Computed values

compound	system	method	remark	result
bare monoclinic HfO2(001)	ordered monolayer of the sulfonic acid C6H6O3S (R-SO3H → RSO3* + H*, R = phenyl, H* on a surface anion)	optB88-vdW on rev-vdW-DF2 geometries	not checked against measurements; the surface may rebuild to a lower form; a small difference, which magnifies errors; at one density or more, includes a rearrangement of the surface	energy change per molecule added on taking the packing density from 2.53 to 3.79 per nm² (negative if energy is released) -2.9 eV
Ta substituting for Al at the Σ11 (113)[1-10] symmetric tilt grain boundary in L12 Al3Sc	0.9 solute atoms per nm²	r2SCAN + Landauer transport	this method missed its lab check on pure metals' clean boundaries; may not be converged	RA_doped − RA_clean -0.15 fΩ m²; specific resistance 1.59 fΩ m²; mean electron reflectance 47.6 %; specific Landauer conductance (per unit area) 0.2997 ×10¹⁵ S/m²
fluorine-doped 2H-MoSe$_{2}$ (P63/mmc) at a doping level of 3.2×10²⁰ atoms/cm³ (1% Se-site substitution)	bulk layered crystal, periodic array of neutral dopants, at the undoped r2SCAN+rVV10 lattice, site symmetry m	r2SCAN+rVV10	not checked against measurements; another form is close in energy, and other methods may prefer it	average distance from F to its nearest neighbors 2.334 angstrom; length of the shortest bond to fluorine 2.164 angstrom; longest F nearest-neighbor bond length 2.675 angstrom; distance of F from the ideal lattice position 0.48 angstrom; M$_{tot}$ per dopant 1 μ_B; average nearest-neighbor distance of the replaced atom in the undoped crystal 2.530 angstrom
amorphous Ga-Zn oxide (Ga:Zn = 1:2)	Zn atom (bonded to 4 O at 1.90 to 2.07 Å), defect-free, quenched sample 4	LAK on r2SCAN geometries	such values missed their lab check; a learned potential made the glass	nuclear quadrupole coupling constant C_Q of ⁶⁷Zn 32.4 MHz
amorphous In-Zn oxide (In:Zn = 1:1)	In atom (bonded to 6 O; 3.56 Å from the defect) at interstitial H (charge -1; as a hydroxyl; nearest metals Zn at 2.4 Å, Zn at 2.5 Å, Zn at 2.6 Å, Zn at 2.8 Å and In at 3.3 Å)	r2SCAN	such values missed their lab check, which had only other elements; a learned potential made the glass; it may ionize in a larger cell; metals trap two of the electrons, and in HSE06 such forms are almost never as stable as charge +1; the sign means little, as η is near 1	QCC C_Q for In-115 -205 MHz; quadrupolar asymmetry parameter η$_{Q}$ 0.99
gas-phase e⁻ + PH$_{2}$(hmds) → [PH$_{2}$]⁺ + hmds + 2 e⁻ (dissociative electron-impact ionization)	hmds: bis(trimethylsilyl)amido	ωB97M-V//ωB97X-D3(BJ)	not checked against measurements	thermochemical threshold E$_{th}$(0 K) 13.12 eV
α-Al$_{2}$O$_{3}$	Mg$_\text{Al}$–Y$_\text{Al}$ center, charge +2, spin 3/2, about C1 symmetry, nucleus: O with 3 Al at 1.90 to 1.95 Å, 1 O at 2.18 Å and 1 Mg at 2.41 Å, 2.79 Å from the atom with the most spin	r2SCAN on HSE06 geometries	-	C$_{Q}$(¹⁷O) -8.48 MHz; N↑ − N↓ in the atom's Voronoi cell 0.564 electrons
beta-Si$_{3}$N$_{4}$	Bi$_\text{Si}$, charge 0, spin 1/2, about Cs symmetry, nucleus: N with 2 Si at 1.67 to 1.69 Å and 1 Bi at 2.11 Å, with the most spin, mean of 2 alike	DD-PBE0 on HSE06 geometries	this charge is never the stable one	isotropic ¹⁴N hfcc 57.8 MHz; nitrogen-14 anisotropic hyperfine parameter (A∥ − a)/2 12.2 MHz; ¹⁴N NQCC -2.36 MHz; N↑ − N↓ in the atom's Voronoi cell 0.223 electrons